Calculated properties

* Nb2BiCsO7 in No. 38: r²SCAN magnetic moment per atom 0.0 μ_B/atom
* MnNiO2F2 in No. 65: r2SCAN+rVV10 average volume per atom 10 Å^3/atom
* LuSBr in No. 62: r2SCANh calculated Eg (direct) 3.62 eV, ρ_calc 5.64 g/cc, decomposition energy ΔEd (compound minus competing phases) 91 meV per atom; vs experiment: LuSBr (FeOCl type, Pmmn): density 5.67 g/cm³ (X-ray density)
* ZnLi2GeS4 in No. 7: HSE06 calculated Eg (direct) 4.02 eV; vs experiment: band gap 3.49 eV (β, monoclinic)
* MnAcSi in No. 194: r²SCAN formation energy per atom -0.5 eV atom⁻¹
* NiTa in No. 221: r²SCAN formation energy per atom 0.0 eV atom⁻¹
* LiF·2H2O in No. 33: evGW0 from r2SCAN evGW0 direct band gap 11.54 eV
* perovskite CrNdO3: HSE06 (remark: 4f moments left out) magnetic moment per atom 0.0 μ_B/atom
* rock-salt CeN: PBE maximum magnetic moment on an individual atom 0.26 μ_B, magnetic polarization J 0.11 T, abs((N_↑ − N_↓)/(N_↑ + N_↓)) at EF 12 %, E(lowest non-FM order) − E(FM) 2 meV per magnetic atom
* α-quartz-type GaAsO4 in No. 152: HSE06 calculated band gap 5.4 eV
* CuKTe2 in No. 66: HSE06 calculated Eg (direct) 0.16 eV
* GdAu2 in I4/mmm: r²SCAN ρ_calc 14.23 g/cc, decomposition energy ΔEd (compound minus competing phases) -65 meV per atom, energy of cohesion 4.47 eV atom⁻¹, DOS at the Fermi level 0.40 per eV per atom